formula	symmetry	functional	computed VBM–CBM gap [eV]
CdSiN2	I-42d	hybrid DFT (HSE06)	3.01